crystal & space group & system & functional & remark & result \\
\hline
Ba9SrCa2 & P4/mmm & neutral C interstitial, 24-atom cell, from the pure elements & WC & doubtful: it includes the strain energy of another functional's geometry & formation energy 1.75 eV \\
KRuO3 & R-3 & neutral Ru vacancy, 70-atom cell, from the pure elements & r²SCAN & doubtful: the cells may differ in a second way, such as a distortion that only some of them made, so their differences needn't come from the stated change & formation energy 4.28 eV \\
BaSrTi2O6 & Imm2 & - & MS1 & doubtful & energy of mixing from BaTiO3 and SrTiO3 in the Amm2 structure 6.179 meV/atom \\
V$_2$Ni$_3$ & Cmcm, orthorhombic & - & r²SCAN & - & volume 11.5 Å³/atom \\